Simulation summary

HfNbCN(11-20) slab (No. 160), 9.5 Å film by PET-OMAD-S (machine-learned potential) => surface energy 3.04 J/m²
FeCo2Pd2(001) slab (No. 12), 10.4 Å film by DFT (LDA) (remark: doubtful: it includes the strain energy of another functional's geometry) => surface energy 2.64 J/m²
TiAl2(001) slab (No. 141), 12.1 Å film by DFT (PBE) (remark: doubtful: it includes the strain energy of another functional's geometry) => surface energy 1.59 J/m²
KAgTe(100) slab (No. 129), 7.1 Å film by PET-OMAD-S (machine-learned potential) => surface energy 0.28 J/m²
AlBN2(11-20) slab (No. 156), 4.3 Å film by PBEsol+D3(BJ) (remark: doubtful: it includes the strain energy of another functional's geometry) => surface energy 1.96 J/m²
PtCu4(001) slab (No. 71), 13.0 Å film by MEAM (force field) => surface energy 1.37 J/m²
Y2Sc3N5(010) slab (No. 71), 4.7 Å film by DFT (PBEsol) => surface energy 1.11 J/m²
beta-Ga2O3 (C2/m), (100) surface, 17.9 Å film by SevenNet-l3i5 (machine-learned potential) => surface energy 0.44 J/m²
IrO2(100) slab (No. 136), 11.4 Å film by DFT (LDA) (remark: doubtful: it includes the strain energy of another functional's geometry) => surface energy 2.57 J/m²
AlVC2(10-10) slab (No. 186), 5.7 Å film by DFT (PBEsol) => surface energy 1.68 J/m²
MnSe(10-10) slab (No. 194), 13.1 Å film by DFT (LDA) (remark: not the ground state; doubtful: it includes the strain energy of another functional's geometry) => surface energy 0.83 J/m²
RhCuAl4(100) slab (No. 97), 6.0 Å film by DFT (PBE) (remark: doubtful) => surface energy 1.61 J/m²